Calculated properties

GGA-PBEsol gives wurtzite aluminium arsenide [No. 186] ([0001]–[11-20] shear strain: +3%) a low-frequency dielectric constant of 11.6. Measurements on unstrained AlAs (zincblende, F-43m) find a static permittivity of 10.06.
GGA-PBE predicts that lanthanum sesquioxide [No. 191] (P321 before optimization) has a low-frequency dielectric constant of 22.9. When La2O3 (P-3m1) is measured, the static permittivity is 30 (approximate value).